Calculated properties

DFT (LDA) gives LiBiS2 (space group R-3m) (biaxial ε_∥ = +1.5%, (0001) plane) a volume of 21 Å³ per atom. DFT-PBEsol gives CaAl2Se4 (space group I-42m) a hole mass (harmonic mean over directions) of 1.163 m_e, an elastic constant C11 of 46.16 GPa, an elastic constant C12 of 44.93 GPa, an elastic constant C13 of 20.60 GPa and an elastic constant C33 of 44.94 GPa. DFT-PBEsol gives B4AsP3 (space group Cm) a Vickers hardness (empirical estimate) of 23.28 GPa, a longitudinal speed of sound in a polycrystal of 10.05 km/s, a transverse speed of sound in a polycrystal of 6.503 km/s and an elastic Debye temperature of 927.4 K. WC predicts that TaMoN2 (space group Cmc21) has a density of states within about 0.2 eV of the Fermi level of 0.440 states/eV per atom.